Simulation summary

Crystal & System & Method & Remark & Result \\
\hline
α-quartz silica & complex formed by substitutional C on the O site and substitutional Zr on the Si site (CO–ZrSi), charge +1, spin 1/2, about C1 symmetry, nucleus: Si with 4 O at 1.59 to 1.65 Å, 2.73 Å from the atom with the most spin & r²SCAN on HSE06 geometries & a lower, rearranged state exists & net spin within the atom's Voronoi cell 0.007 electrons \\
diamond cubic silicon & complex formed by In at a substitutional site and Cr at an interstitial site (In_Si–Crᵢ), charge +1, spin 2, about Cs symmetry, nucleus: Si with 3 Si at 2.34 to 2.37 Å, 1 In at 2.58 Å and 1 Cr at 2.85 Å, 2.85 Å from the atom with the most spin & HSE06 & - & net spin within the atom's Voronoi cell 0.047 electrons; N_s↑ − N_s↓ in the atom's PAW sphere 0.002 electrons; l = 1 component of the spin population in the atom's PAW sphere 0.011 electrons; atomic d spin population ρ_d (PAW sphere) 0.002 electrons \\